Calculated properties

P-6m2 NbN(10-11)/R-3m Ba$_{3}$V$_{2}$O$_{8}$(01-12) interface by r2SCAN+rVV10 (remark: this method failed a lab check: work of separation) -> work of separation 1.49 J/m^2
Fd-3m TiW(100) [bcc (100)] on C2/m Ni3Sn4(001) by r2SCAN+rVV10 -> work of separation 3.20 J/m^2, minimum atom–atom distance between film and substrate 2.38 angstrom, V$_{CPD}$ -0.272 eV
P63/mmc Ti3Al(0001) on Pnma LaYO3(110) by r2SCAN+rVV10 (remark: this method failed a lab check: work of separation) -> work of separation 2.09 J/m^2
P-3m1 Pr$_{2}$O$_{2}$Se(01-11)/I-42d AgAlSe$_{2}$(110) interface, coincidence cell 2 by r2SCAN+rVV10 -> work of separation 0.738 J/m^2, minimum atom–atom distance between film and substrate 1.76 angstrom, interfacial dipole -0.841 eV